bare TiN(100), ordered monolayer of the amine C12H27N (R-NH2 → RNH2*, R = dodecyl), 3.2 molecules per nm², 2 per cell
functional: r²SCAN+rVV10 on rev-vdW-DF2 geometries
remark: not checked against measurements
energy change per molecule on reaction of the gas with the uncoated surface (negative if energy is released): -1.97 eV
φ (uncoated substrate): 2.79 eV

reaction Co(cyclo[CCHCHCHCH])* → Co* + cyclo[CCHCHCHCH]* on Co/Si-terminated CoSi(100)
functional: RPBE//rev-vdW-DF2
remark: this method puts whole depositions too far uphill
reaction energy for separately adsorbed reactants and products: 1.28 eV